Simulation summary

SbS$_2$ (space group C2/m, No. 12), +0.5% biaxial strain in the (001) plane; r²SCAN+rVV10+SOC; energy relative to the unstrained cell 0.335 meV/atom; mean in-plane stress, positive in tension 0.459 GPa
B2NAs (space group P-4m2), -0.8% uniaxial strain along [001]; DFT-r2SCAN; energy relative to the unstrained cell 0.845 meV/atom; uniaxial stress, positive in tension -3.349 GPa